Calculated properties

Within r2SCAN, the F interstitial in Ge1 N2 Zr3 (space group P63/mmc, #194) is found to have a binding energy E_b of one inserted F atom of 2.65 eV, a relaxation volume of one F interstitial of 8.9 Å3 and a difference in total cell magnetic moment (with minus without one interstitial F atom) of 0.00 μB.
Within r2SCAN, the F interstitial in C3 N6 Y2 (space group C2/m, #12) (remark: may include the filling of a band) is found to have a binding energy E_b of one inserted F atom of 2.18 eV.
The F interstitial in Nb8 Ni2 Pd1 Sb4 (space group I-42m, #121) was studied in PBEsol, where its binding energy E_b of one inserted F atom equals 1.89 eV, its relaxation volume of one F interstitial equals 10.4 Å3 and its difference in total cell magnetic moment (with minus without one interstitial F atom) equals 0.00 μB.
The F interstitial in Ge2 Sc3 (space group P4/mbm, #127) was studied in r2SCAN (remark: in a cell of 20 atoms), where its binding energy E_b of one inserted F atom equals 5.16 eV and its relaxation volume of one F interstitial equals 2.5 Å3.
Within r2SCAN, the F interstitial in NiAs-type AlP (remark: with the framework broken) is found to have a binding energy E_b of one inserted F atom of 2.47 eV.
The F interstitial in In1 N1 Zr3 (space group Cmcm, #63) was studied in r2SCAN, where its binding energy E_b of one inserted F atom equals 3.41 eV, its relaxation volume of one F interstitial equals 5.8 Å3 and its difference in total cell magnetic moment (with minus without one interstitial F atom) equals 0.00 μB.
The F interstitial in Mg1 Mo2 O7 (space group P21/c, #14) was studied in r2SCAN, where its binding energy E_b of one inserted F atom equals 0.61 eV, its relaxation volume of one F interstitial equals 4.2 Å3 and its difference in total cell magnetic moment (with minus without one interstitial F atom) equals 1 μB.
Within r2SCAN, the F interstitial in alpha-Nb2C (space group Pnma, #62) is found to have a binding energy E_b of one inserted F atom of 2.11 eV, a relaxation volume of one F interstitial of 8.4 Å3 and a difference in total cell magnetic moment (with minus without one interstitial F atom) of 0.00 μB.
The F interstitial in ordered TiGe0.125Si0.875 (space group P-1, #2) was studied in r2SCAN, where its binding energy E_b of one inserted F atom equals 0.75 eV, its relaxation volume of one F interstitial equals 10.5 Å3 and its difference in total cell magnetic moment (with minus without one interstitial F atom) equals 0.00 μB.
The F interstitial in Al3 C4 Hf2 (space group P63/mmc, #194) was studied in PBEsol, where its binding energy E_b of one inserted F atom equals 1.29 eV, its relaxation volume of one F interstitial equals 7.1 Å3 and its difference in total cell magnetic moment (with minus without one interstitial F atom) equals 0.00 μB.
Within r2SCAN, the F interstitial in Co13 Ir2 (space group P-1, #2) is found to have a binding energy E_b of one inserted F atom of -0.35 eV, a relaxation volume of one F interstitial of 13.2 Å3 and a difference in total cell magnetic moment (with minus without one interstitial F atom) of 0.74 μB.
Within r2SCAN, the F interstitial in corundum (Al2O3) (remark: with the framework broken) is found to have a binding energy E_b of one inserted F atom of -3.03 eV.
Within r2SCAN, interstitial F in ScNiP (space group Pnma) is found to have a binding energy E_b of one inserted F atom of 1.43 eV, a relaxation volume of one F interstitial of 14.0 Å3 and a difference in total cell magnetic moment (with minus without one interstitial F atom) of 0.00 μB.
The F interstitial in As2 O1 Zr6 (space group C2/m, #12) was studied in PBEsol, where its binding energy E_b of one inserted F atom equals 3.43 eV, its relaxation volume of one F interstitial equals 3.3 Å3 and its difference in total cell magnetic moment (with minus without one interstitial F atom) equals 0.00 μB.
The F interstitial in C5 Ta2 Zr3 (space group R-3m, #166) was studied in r2SCAN, where its binding energy E_b of one inserted F atom equals -0.92 eV, its relaxation volume of one F interstitial equals 9.9 Å3 and its difference in total cell magnetic moment (with minus without one interstitial F atom) equals 0.00 μB.
The F interstitial in La15 Ni8 O32 (space group Cm, #8) was studied in r²SCAN+U, where its binding energy E_b of one inserted F atom equals 3.09 eV, its relaxation volume of one F interstitial equals 7.6 Å3 and its difference in total cell magnetic moment (with minus without one interstitial F atom) equals -1 μB.
Within r2SCAN, the F interstitial in Sb2 Sc3 Te1 (space group Immm, #71) is found to have a binding energy E_b of one inserted F atom of 3.04 eV, a relaxation volume of one F interstitial of 9.3 Å3 and a difference in total cell magnetic moment (with minus without one interstitial F atom) of 0.00 μB.
The F interstitial in Nb1 Pd4 Pt4 (space group I4/mmm, #139) was studied in r2SCAN, where its binding energy E_b of one inserted F atom equals -1.03 eV, its relaxation volume of one F interstitial equals 15.4 Å3 and its difference in total cell magnetic moment (with minus without one interstitial F atom) equals 0.00 μB.
The F interstitial in Ga1 Mn4 Ni15 (space group P4/mmm, #123) was studied in r2SCAN, where its binding energy E_b of one inserted F atom equals -0.53 eV, its relaxation volume of one F interstitial equals 15.4 Å3 and its difference in total cell magnetic moment (with minus without one interstitial F atom) equals 1.06 μB.
Within r2SCAN, the F interstitial in Ga1 N3 Ti4 (space group P63/mmc, #194) is found to have a binding energy E_b of one inserted F atom of 2.01 eV, a relaxation volume of one F interstitial of 6.2 Å3 and a difference in total cell magnetic moment (with minus without one interstitial F atom) of 0.00 μB.
The F interstitial in C5 Nb2 Ta4 (space group C2/m, #12) was studied in r2SCAN, where its binding energy E_b of one inserted F atom equals 2.15 eV, its relaxation volume of one F interstitial equals 7.1 Å3 and its difference in total cell magnetic moment (with minus without one interstitial F atom) equals 0.00 μB.
Within r2SCAN, interstitial F in Sc11Ge10 (space group I4/mmm) is found to have a binding energy E_b of one inserted F atom of 3.53 eV, a relaxation volume of one F interstitial of 10.2 Å3 and a difference in total cell magnetic moment (with minus without one interstitial F atom) of 0.00 μB.
Within r2SCAN, the F interstitial in Hf2AlN MAX phase is found to have a binding energy E_b of one inserted F atom of 3.39 eV, a relaxation volume of one F interstitial of 4.6 Å3 and a difference in total cell magnetic moment (with minus without one interstitial F atom) of 0.00 μB.
Within r²SCAN+rVV10, the F interstitial in In2 S1 Se2 (space group I41md, #109) (remark: may include the filling of a band) is found to have a binding energy E_b of one inserted F atom of 2.24 eV.